DFT results

Crystal, Space group, Functional, D(E) averaged from about 0.2 eV below to about 0.2 eV above EF [states/eV per atom], Mean Fermi velocity ⟨vF⟩ [10⁵ m/s], GH [GPa], Young's modulus (Voigt–Reuss–Hill average) [GPa], Elastic stiffness constant C11 [GPa], Elastic stiffness constant C12 [GPa]
SrIrZn, P-6m2, HSE06, 0.295, 8.084, 27.84, 73.53, 136.4, 85.12